Simulation summary

gas-phase reaction ReCp(CO)2(N2) → ReCp(CO)(N2) + CO | a collision-limit estimate on CCSD(T)//PBE0-D3(BJ) (remark: not checked against measurements; a ground state's spin is unsure) | log10 of the upper limit to the high-pressure-limit rate constant (s⁻¹) at 200 °C: -11.4 | log10 of the upper limit to the high-pressure-limit rate constant (s⁻¹) at 300 °C: -6.2 | log10 of the upper limit to the high-pressure-limit rate constant (s⁻¹) at 400 °C: -2.5